Simulation summary

According to DFT-r2SCAN, ordered GaP0.2Sb0.8 (space group P4/mmm, no. 123) has a volume of 21.7 Å³ per atom.
According to DFT-PBEsol, NiPtRb4H4 (space group P4/mmm, no. 123) has an energy of formation of -0.11 eV per atom.
According to DFT (LDA), MoSeTe (space group P-6m2, no. 187) ((0001) biaxial strain, ε = +2%) (remark: without LO-TO splitting) has a top optical phonon of 327 cm⁻¹.
According to MACE-MPA-0 (machine-learned potential), rutile VO2 (space group P42/mnm) (+2.4% biaxial strain in the (001) plane, other dimensions held) has an energy relative to the unstrained cell of 13.03 meV/atom and a mean in-plane stress, positive in tension of 6.392 GPa.
According to SevenNet-l3i5 (machine-learned potential), Be2KBO3H2 (space group R32, no. 155) (remark: without LO-TO splitting) has a top optical phonon of 2060 cm⁻¹.
According to PBE+D3, K2SeBr6 (space group Fm-3m, no. 225) (uniaxial [111] strain of +2%, laterally clamped) (remark: doubtful) has a mean electron mass of 0.37 electron masses.
At the DFT-r2SCAN level, an isolated sheet of MoSe2 shows a mean electron mass of 0.54 electron masses.
At the PET-OMAD-S (machine-learned potential) level, Al2InSb2As (space group Imm2, no. 44) shows a volume of 28.7 Å³ per atom.
According to MACE-MPA-0 (machine-learned potential), In3NiAg2Au9 (space group P3m1, no. 156) has a volume of 20.6 Å³ per atom.
According to DFT (LDA), PdNi3SiGe3 (space group Pm) has a shortest distance from Ni to its first shell of neighbours of 2.270 Å and a longest distance from Ni to its first shell of neighbours of 2.823 Å.
At the DFT-r2SCAN level, ordered Hf0.75Zr0.25O2 (space group P-42m, no. 111) (uniaxially strained by -3% along [001]) (remark: doubtful: two programs disagree under PBEsol) shows a hole mass (harmonic mean over directions) of 1.766 m_e, an energy relative to the unstrained cell of 10.29 meV/atom and a uniaxial stress, positive in tension of -10.30 GPa.
According to DFT-PBE, ReSTe (space group F-43m, no. 216) ((001) biaxial strain, ε = +1.5%) has a theoretical band gap of 0.00 eV.
According to DFT-PBE, WTiO5 (space group Amm2, no. 38) ((100) biaxial strain, ε = +0.75%) has a density of states within about 0.2 eV of the Fermi level of 0.076 states/eV per atom, an energy relative to the unstrained cell of 1.857 meV/atom and a mean in-plane stress, positive in tension of 3.365 GPa.
At the optB86b-vdW+U level, RbCuAl2O4 (space group P-6m2) (at 9 GPa) shows a density of states within about 0.2 eV of the Fermi level of 0.135 states/eV per atom.
At the DFT-PBE level, ordered InP0.8As0.2 (space group I-4m2, no. 119) ((001) biaxial strain, ε = -0.75%) shows a volume of 26.9 Å³ per atom.
According to MACE-MPA-0 (machine-learned potential), a sheet of CoCrCl6 (+1% uniaxial strain along a shortest lattice vector) has an energy relative to the unstrained cell of 0.037 meV/atom and a uniaxial stress, positive in tension of 0.132 N/m.